First-principles data

r2SCAN predicts that Rb3Au7 (Cmmm, #65) (relaxed using the r2SCAN functional, a the shortest axis and b the longest) has a resistivity–mean free path product for transport along a, constant-λ approximation of 63.8 ×10⁻¹⁶ Ω m², a ρ₀λ product along b (constant mean free path approximation) of 51.9 ×10⁻¹⁶ Ω m², a ρλ along the c axis at constant λ of 19.6 ×10⁻¹⁶ Ω m² and a resistivity × mean free path (constant MFP, based on direction-averaged conductivity) of 34.9 ×10⁻¹⁶ Ω m². PBEsol predicts that Heusler LuNi2Sn (Fm-3m) (r2SCAN structure) has a resistivity–mean free path product, constant-λ approximation of 12.1 ×10⁻¹⁶ Ω m². TASK gives YIr2Si2 (I4/mmm) (remark: not checked against measurements) a resistivity–mean free path product for transport along a, constant-λ approximation of 21.3 ×10⁻¹⁶ Ω m², a ρλ along the c axis at constant λ of 12.5 ×10⁻¹⁶ Ω m² and a product of bulk resistivity and electron mean free path, averaged over current directions, with constant mean free path of 17.3 ×10⁻¹⁶ Ω m². r2SCAN gives CaCdGe (P-62m, #189) (relaxed using the r2SCAN functional) (remark: its Fermi surface is small, so slight doping could change this greatly) a resistivity–mean free path product for transport along a, constant-λ approximation of 339 ×10⁻¹⁶ Ω m², a ρλ along the c axis at constant λ of 223 ×10⁻¹⁶ Ω m² and a resistivity × mean free path (constant MFP, based on direction-averaged conductivity) of 289 ×10⁻¹⁶ Ω m². LAK gives HgCd2 (I4/mmm, #139) (relaxed using the r2SCAN functional) a resistivity–mean free path product for transport along a, constant-λ approximation of 11.1 ×10⁻¹⁶ Ω m², a ρλ along the c axis at constant λ of 11.1 ×10⁻¹⁶ Ω m² and a resistivity × mean free path (constant MFP, based on direction-averaged conductivity) of 11.1 ×10⁻¹⁶ Ω m². PBEsol gives titanium tin carbide MAX phase (relaxed using the r2SCAN functional) a resistivity–mean free path product for transport along a, constant-λ approximation of 10.7 ×10⁻¹⁶ Ω m², a ρλ along the c axis at constant λ of 26.6 ×10⁻¹⁶ Ω m² and a resistivity × mean free path (constant MFP, based on direction-averaged conductivity) of 13.3 ×10⁻¹⁶ Ω m². PBEsol gives CaPdSn2 (Cmcm) (r2SCAN structure, axes a < c < b) a resistivity–mean free path product for transport along a, constant-λ approximation of 19.4 ×10⁻¹⁶ Ω m², a ρ₀λ product along b (constant mean free path approximation) of 18.0 ×10⁻¹⁶ Ω m², a ρλ along the c axis at constant λ of 14.4 ×10⁻¹⁶ Ω m² and a resistivity × mean free path (constant MFP, based on direction-averaged conductivity) of 17.0 ×10⁻¹⁶ Ω m². PBEsol predicts that Hf3Te2 (I4/mmm, #139) (relaxed using the r2SCAN functional) (remark: without dispersion, so weakly bound layers or chains may lie too far apart) has a resistivity–mean free path product for transport along a, constant-λ approximation of 18.9 ×10⁻¹⁶ Ω m², a ρλ along the c axis at constant λ of 220 ×10⁻¹⁶ Ω m² and a resistivity × mean free path (constant MFP, based on direction-averaged conductivity) of 27.2 ×10⁻¹⁶ Ω m². LAK predicts that HfGe2 (Cmcm) (r2SCAN structure, axes c < a < b) has a resistivity–mean free path product for transport along a, constant-λ approximation of 18.5 ×10⁻¹⁶ Ω m², a ρ₀λ product along b (constant mean free path approximation) of 44.4 ×10⁻¹⁶ Ω m², a ρλ along the c axis at constant λ of 15.8 ×10⁻¹⁶ Ω m² and a resistivity × mean free path (constant MFP, based on direction-averaged conductivity) of 21.5 ×10⁻¹⁶ Ω m². LAK gives La2MgNi2 (P4/mbm, #127) (relaxed using the r2SCAN functional) a resistivity–mean free path product for transport along a, constant-λ approximation of 20.3 ×10⁻¹⁶ Ω m², a ρλ along the c axis at constant λ of 13.8 ×10⁻¹⁶ Ω m² and a resistivity × mean free path (constant MFP, based on direction-averaged conductivity) of 17.5 ×10⁻¹⁶ Ω m². r2SCAN gives Ni2B (dinickel boride) (I4/mcm, #140) (remark: not checked against measurements) a resistivity–mean free path product for transport along a, constant-λ approximation of 9.21 ×10⁻¹⁶ Ω m², a ρλ along the c axis at constant λ of 5.85 ×10⁻¹⁶ Ω m² and a product of bulk resistivity and electron mean free path, averaged over current directions, with constant mean free path of 7.73 ×10⁻¹⁶ Ω m². HSE06 gives Cr3Si-type V3As (relaxed using the r2SCAN functional) (remark: this method found a gap on its coarse mesh, which may be false) a resistivity–mean free path product, constant-λ approximation of 36.4 ×10⁻¹⁶ Ω m². r2SCAN gives BaAg2Ge2 (I4/mmm, #139) (relaxed using the r2SCAN functional) a resistivity–mean free path product for transport along a, constant-λ approximation of 18.3 ×10⁻¹⁶ Ω m², a ρλ along the c axis at constant λ of 11.5 ×10⁻¹⁶ Ω m² and a resistivity × mean free path (constant MFP, based on direction-averaged conductivity) of 15.3 ×10⁻¹⁶ Ω m². LAK gives Lu5Tl3 (P63/mcm) (r2SCAN structure) a resistivity–mean free path product for transport along a, constant-λ approximation of 28.5 ×10⁻¹⁶ Ω m², a ρλ along the c axis at constant λ of 29.9 ×10⁻¹⁶ Ω m² and a resistivity × mean free path (constant MFP, based on direction-averaged conductivity) of 28.9 ×10⁻¹⁶ Ω m². r²SCAN + spin-orbit coupling predicts that SrPd2Ge2 (I4/mmm) (r2SCAN structure) has a resistivity–mean free path product for transport along a, constant-λ approximation of 10.8 ×10⁻¹⁶ Ω m², a ρλ along the c axis at constant λ of 12.5 ×10⁻¹⁶ Ω m² and a resistivity × mean free path (constant MFP, based on direction-averaged conductivity) of 11.3 ×10⁻¹⁶ Ω m². r2SCAN gives SrNi2P4 (Fddd, #70) (structure optimized with r2SCAN, axes chosen so that c > b > a) a resistivity–mean free path product for transport along a, constant-λ approximation of 28.0 ×10⁻¹⁶ Ω m², a ρ₀λ product along b (constant mean free path approximation) of 17.9 ×10⁻¹⁶ Ω m², a ρλ along the c axis at constant λ of 32.7 ×10⁻¹⁶ Ω m² and a resistivity × mean free path (constant MFP, based on direction-averaged conductivity) of 24.5 ×10⁻¹⁶ Ω m².